Calculated properties

Task: estimate the r2SCAN+DMFT at 600 K with a fixed double counting, paramagnetic, from the conductivity under 0.5 eV result for Ni$_{2}$Mn in I4$_{1}$/amd, no. 141.
Answer: DMFT plasma frequency from the optical conductivity below 0.5 eV 4.47 eV

Task: estimate the r2SCAN+rVV10 result for NdHBr2 in P63/mmc, hexagonal.
Answer: compression modulus 28 GPa

Q: What does Ziman's formula (on r2SCAN's electron-phonon coupling, with PBEsol's spin-orbit correction) give for Pt$_{4}$Ir$_{5}$ in I4/mmm, no. 139?
A: The (1/ρ)(dρ/dT) of the phonon-limited resistivity at 300 K in r2SCAN with any SOC correction is 0.353 % per K.

Task: estimate the r2SCAN result for α2-GaTi$_{3}$.
Answer: modulus of rigidity 59 GPa and modulus of elasticity 154 GPa

Q: What does r2SCAN+rVV10 give for AgYSrS$_{3}$ in Cmcm, no. 63?
A: The net magnetization is 0.00 μB/atom.

Task: estimate the r2SCAN result for ReZrGe in P$\bar{6}$2m, no. 189.
Answer: crystallographic density D$_{x}$ 11.62 g/cc, decomposition energy ΔE$_{d}$ (compound minus competing phases) -40 meV/atom, atomisation energy per atom 6.33 eV per atom and density of states at the Fermi energy 0.25 per eV per atom

Task: estimate the HSEsol result for CuNa$_{2}$As in Cmcm, no. 63.
Answer: ε$_{∞}$ 8.09, minimum optical phonon frequency at q = 0 96 1/cm and maximum zone-center phonon frequency with LO-TO splitting 309 1/cm

Q: What does HSE06, on the structure from r2SCAN, of the electrons alone, at long wavelengths give for MnBaTeO$_{6}$ in P312, no. 149?
A: The Δn is 0.285 and the refractive index is 1.949.